Formula & Case & Functional & Remark & Lattice parameter a [angstrom] & Cell length b [angstrom] & c-axis lattice constant [angstrom] & Cell volume divided by the number of formula units [Å^3] & Maximum deviation from 90° of the angles between lattice vectors [degrees] \\
\hline
TiO2 in its rutile form & (111) film strained 25% of the way to the lattice of SnO2, space group C2, the ideal rutile cell's axes a ≤ b & r2SCAN+rVV10 & not checked against measurements; its symmetry isn't settled & 4.619 & 4.619 & 2.953 & 31.49 & 0.9 \\